First-principles data

We ran HSE06 ΔSCF on an O atom (bonded to 3 Hf at 2.04 to 2.18 Å; 0.9 Å into the amorphous HfO2 from the SiO2/HfO2 interface nearest the channel's upper face) in a stack of Si(001)-supported HfO2/SiO2 containing La dopants (remark: atoms' shifts narrowly missed their lab check; one small model of the interface; includes this model's interface dipole) and found that its O 1s CLS (ref. mean BE inside a-SiO2 on the upper channel surface) is -1.75 eV.
We ran HSE06 ΔSCF on r2SCAN+rVV10 geometries on an O atom (in C2H5O; bonded to C, and to 2 Hf of the surface) of reacted EtOH (split into C2H5O (on Hf) and H (on O)) on bare monoclinic HfO2(001) (coverage 0.95 per nm²) (remark: not checked against measurements; the surface is metastable, as it has a lower form; other products may be lower) and found that its core-level O 1s binding-energy shift (relative to O bonded to H and C in gaseous EtOH) is -1.53 eV.